Computed values

According to PET-MAD (a learned potential), a Σ9(114) grain boundary in Mo, second form, with its roomy atom taken out has a segregation energy per defect of -3.10 eV, an E$_{GB}$ of 1.85 J/m² and an excess volume ΔV/A of 0.222 Å.
According to r²SCAN, the Ga-for-Ge substitution on the amorphous side of the Ti$_{0.33}$(Si,Ge)0.67/Si$_{0.5}$Ge$_{0.5}$ junction (sample 3, site 6, local environment: 3 Ti, 1 Ge, 2 Si) has a volume expansion caused by the dopant of -0.616 Å^3, a residual energy (dopant removed) of 0.0011 eV and an absolute value of the volume change that persists after the dopant is removed of 0.15 Å^3.